decomposition of surface-bound Mo(OH)Cl4 to surface-bound MoCl4 and OH on silicon-terminated Mo5Si3(110) by RPBE//rev-vdW-DF2 (remark: this method puts whole depositions too far uphill; a bond is so stretched that an adsorbate may be little more than its pieces) → ΔEr (each adsorbed species calculated separately) -0.54 eV
anatase TiO2(101), fluorinated, with 5.2 terminal F and 5.2 bridging F nm⁻², etch step *TiF + *O + HF(g) + H2O(g) → *TiF-F + *O-H + H2O(g), where F is shared with Ti (HF splitting its H-F bond over TiF and O, with H2O as the proton's relay), at a site with one Ti that starts bonded to O at 1.86, O at 1.93, O at 1.93, O at 1.96, O at 2.00 and F at 1.98 Å, 1.16 nm² cell by r²SCAN+rVV10 (remark: not checked against measurements; an adsorbed atom ends beneath the surface) → E(separated products) − E(separated reactants) at the best site found 0.29 eV
GaSb(110) (clean surface), etch step *GaBr + HBr(g) → *GaBr-Br + H (on 1 Sb), where Br is shared with Ga (HBr splitting its H-Br bond; once the site has reacted with 1 HBr), computational cell spanning 1.58 nm² in the surface plane by RPBE//r²SCAN+rVV10 (remark: not checked against measurements) → energy of reaction (infinitely separated reactants to product) -0.09 eV
Al(CH3)3* → Al(CH3)2* + CH3* step on a mixed Al/Ni-terminated NiAl(110) slab carrying 1.2 co-adsorbed iPr-amd per nm², 1.64 nm² cell, iPr-amd: N,N'-diisopropylacetamidinate by rev-vdW-DF2 (remark: this method puts whole depositions too far uphill) → ΔEr (each adsorbed species calculated separately) -0.35 eV
amorphous Si:H at 10 at.% H concentration (cell composition H12Si108), reaction Si-H + HCl → Si-Cl + H2 of one molecule with one Si-H bond, selected Si–H bond, r = 1.49 Å, low TS energy, Si (attacked) 1.49 Å from H and 2.34, 2.36, 2.37 Å from its Si neighbours, H (leaving) bound to 1 Si by r²SCAN on r²SCAN+rVV10 geometries (remark: the same calculation in r2SCAN+rVV10 missed its lab check on reaction energies; a learned potential made the glass; some cells of the glass have a lower form) → reaction energy ΔE (from the isolated molecule and bare glass, byproduct released as gas, negative if favorable) 0.24 eV
SiH3CH3* → SiH2CH3* + H* step on Si-terminated t-MoSi2(112) at a C6H6 precoverage of 1.8 nm⁻², 1.65 nm² of surface per periodic cell by RPBE//rev-vdW-DF2 (remark: not checked against measurements; an adsorbed state may be short-lived) → ΔEr (each adsorbed species calculated separately) -0.50 eV
the reaction C2H6* → 2 CH3* on Al-terminated D023-ZrAl3(110) by RPBE//rev-vdW-DF2 (remark: not checked against measurements) → ΔEr (each adsorbed species calculated separately) 0.15 eV
the reaction cyclo[C(CH3)N(CH3)SiH2N(CH3)]* → cyclo[C(CH3)N(CH3)SiHN(CH3)]* + H* on Ni/Si-terminated NiSi(010) (axes b < a < c) by RPBE//rev-vdW-DF2 (remark: not checked against measurements) → ΔEr (each adsorbed species calculated separately) -0.20 eV
Si2N2O in the amorphous state, reaction Si-O + H2S → Si-SH + H-O of one molecule with one Si-O bond, for one representative 1.64 Å Si–O bond, attacked Si coordinated by 1 O and 3 N, leaving O by 2 Si, Si–O–Si angle 114° by r²SCAN on r²SCAN+rVV10 geometries (remark: the same calculation in r2SCAN+rVV10 missed its lab check on reaction energies; a learned potential made the glass; other bonds change too; the attacked bond doesn't fully break) → energy change on reaction, starting from the free gas and the gas-free glass (negative when favoured) 3.13 eV
reaction Si3H8* → SiH3SiH2* + SiH3* on Si-terminated CoSi2(111) precovered with 2.7 Me-amd per nm², 1.49 nm² cell, Me-amd: N,N'-dimethylacetamidinate by RPBE//rev-vdW-DF2 (remark: not checked against measurements; the layer rearranges into a higher form than its reference, and a lower one may exist; the layer has a lower arrangement that the search missed) → ΔEr (each adsorbed species calculated separately) -0.35 eV
amorphous CaMgSi2O6, reaction Mg-O + HF → Mg-F + H-O of one molecule with one Mg-O bond, at one 1.92 Å bond picked for a low transition state, with the attacked Mg bonded to 5 O, and the leaving O to 1 Si, 1 Mg and 1 Ca at angles of 119° and 131° to the bond by PBE0-D3(BJ) on r²SCAN+rVV10 geometries (remark: the same calculation in r2SCAN+rVV10 missed its lab check on reaction energies; a learned potential made the glass; other bonds change too; the search is unsure in glasses with a metal; the molecule falls apart with no barrier; the attacked bond doesn't fully break) → energy change on reaction, starting from the free gas and the gas-free glass (negative when favoured) -1.35 eV
step HI* → H* + I* on the Si-terminated TaSi2(10-12) surface with an I precoverage of 6.5 nm⁻², 1.53 nm² of surface per periodic cell by r²SCAN+rVV10//rev-vdW-DF2 (remark: not checked against measurements; the surface itself rearranges; an adsorbed state may be short-lived; the search may have missed a lower arrangement of the layer) → ΔEr (each adsorbed species calculated separately) 0.17 eV
bond-breaking step N2H4* → NH2NH* + hydrogen adatom on molybdenum (110) with a preadsorbed CH2CHCHCH2 density of 1.8 nm⁻², 1.12 nm² of surface per periodic cell by RPBE//rev-vdW-DF2 (remark: not checked against measurements; the layer has a lower arrangement that the search missed) → ΔEr (each adsorbed species calculated separately) -1.18 eV
step H2O* → OH* + H* on TMM-precovered Ru(0001) (2.9 TMM/nm²), 1.02 nm² cell, tmm: trimethylenemethane by rev-vdW-DF2 (remark: not checked against measurements) → ΔEr (each adsorbed species calculated separately) -0.50 eV
elementary step cyclo[CH2CH2CH2CH2CHCH]* → cyclo[CH2CH2CH2CHCHCH]* + H* on C54-type TiSi2(131) with mixed Si/Ti termination (lattice setting a < b < c) by RPBE//rev-vdW-DF2 (remark: not checked against measurements) → ΔEr (each adsorbed species calculated separately) 0.34 eV
surface reaction Al(CH2CHCH2)(N(CH3)2)(ads) → Al(CH2CHCH2)(ads) + N(CH3)2(ads) on Ni2Al3(10-11) with Al termination by RPBE//rev-vdW-DF2 (remark: this method puts whole depositions too far uphill) → ΔEr (each adsorbed species calculated separately) 0.09 eV
surface reaction cyclo[C(CH3)CH2CH2CH2CH2](ads) → cyclo[C(CH3)CH2CH2CH2CH](ads) + H(ads) on HfN(100) with mixed Hf/N termination by optB88-vdW//rev-vdW-DF2 (remark: not checked against measurements) → ΔEr (each adsorbed species calculated separately) 0.10 eV
SiH3Cl* → SiH3* + Cl* on δ-Ni2Si(100) (b < a < c), Ni-terminated, 13.4 Si nm⁻² precoverage, 1.05 nm² of surface per periodic cell by optB88-vdW//rev-vdW-DF2 (remark: not checked against measurements; the surface itself rearranges) → ΔEr (each adsorbed species calculated separately) -1.24 eV
fluorinated α-Al2O3 (0001) surface with an F coverage of 15.3 nm⁻², ligand transfer F* + TiCl4 → Cl* + TiFCl3, which hands Cl to a top Al atom (originally bonded to 3 O and 3 F; already with 2 Cl in place of as many F), simulation cell with a 1.37 nm² cross-section parallel to the surface by r²SCAN+rVV10 (remark: not checked against measurements; a surface atom is also pulled from its site) → energy of reaction from the isolated reactants to the adsorbed products, without desorption 0.99 eV
La2O3 in the amorphous state, reaction La-O + H2O → La-OH + H-O of one molecule with one La-O bond, one site picked for a low TS, d(La–O) = 2.45 Å, CN(attacked La) = 6 O, CN(leaving O) = 4 La, ∠La–O–La = 91°, 102°, 152° to the bond by rev-vdW-DF2 on r²SCAN+rVV10 geometries (remark: the same calculation in r2SCAN+rVV10 missed its lab check on reaction energies; a learned potential made the glass; other bonds change too; the search is unsure in glasses with a metal; the attacked bond doesn't fully break) → energy change on reaction, starting from the free gas and the gas-free glass (negative when favoured) -1.43 eV
amorphous Ta2O5 with 4.7 OH per nm², reaction O-H* + O-Zr(NEtMe)3* → (O)2Zr(NEtMe)2* + HNEtMe (later ligand exchange; following O-H* + Zr(NEtMe)4 → O-Zr(NEtMe)3* + HNEtMe; the grafted Zr is bonded to one O and one OH of the surface), 1.27 nm² cell by RPBE//r²SCAN+rVV10 (remark: not checked against measurements; one patch of a glass that a learned potential made) → E_rxn to the isolated products, best site sampled -0.48 eV
surface step AlH(CH3)2(ads) → AlH(CH3)(ads) + CH3(ads) on Al/Sc-terminated Al3Sc(111) with a preadsorbed I coverage of 5.2 nm⁻², 1.16 nm² of surface per periodic cell by rev-vdW-DF2 (remark: this method puts whole depositions too far uphill; an adsorbed state may be short-lived) → ΔEr (each adsorbed species calculated separately) -0.03 eV
bare W(110) facet, reaction Et* → CH2=CH2* + H* (ligand's decomposition on a metal; following C2H6 → Et* + H), cell cross-section 1.13 nm² parallel to the surface by rev-vdW-DF2//r²SCAN+rVV10 (remark: not checked against measurements) → ΔE_rxn -0.40 eV, reaction energy into the product at the optimal site identified -0.66 eV
Si(111), with one Br on each top Si atom, etch step (*Si)3SiBr + Cl(g) → Si-Cl-Si, with the radical bridging the two atoms whose bond has parted (Cl• breaking the Si-Si back bond), 1.15 nm² cell by HSE06-D3(BJ)//r²SCAN+rVV10 (remark: not checked against measurements; without the halogen atom's spin-orbit coupling) → product energy relative to the isolated reactants, at the most favourable site found 0.46 eV